Computed values

Task: estimate the r2SCAN meta-GGA result for Ba1 Ge1 Ir1 Sn1 in P4/nmm.
Answer: wavelength of the dip in R(λ) 440 nm and reflectance at the local minimum of the reflection spectrum 36 %

Task: estimate the r2SCAN meta-GGA result for BaGa3 in P63/mmc.
Answer: wavelength of the dip in R(λ) 490 nm and reflectance at the local minimum of the reflection spectrum 52 %